We ran MACE-MPA-0 (machine-learned potential) on cubic TaNi4Zn (space group F-43m) and found that its Hill-averaged shear modulus GH is 90.17 GPa, its VRH-averaged elastic modulus E is 236.1 GPa, its single-crystal elastic constant C11 is 298.1 GPa, its single-crystal elastic constant C12 is 160.6 GPa, its single-crystal elastic constant C44 is 108.1 GPa and its ω_max(Γ) of the simulation cell is 374.9 cm⁻¹.